Simulation summary

Task: estimate the RPBE result for a (110)-oriented surface of Zn6Ni7Ge2 in Fd-3m (remark: on the Ni3Zn3Ge side of (110), O next to Zn, H to Ni).
Answer: barrier to splitting gaseous H2O in RPBE 0.68 eV, barrier to splitting adsorbed H2O in RPBE 0.85 eV and transition-state energy for splitting H2O in RPBE 0.68 eV

Task: estimate the r²SCANh result for Sn12MgBa7O32 in Cm (without spin polarization).
Answer: volume 16.1 Å³ per atom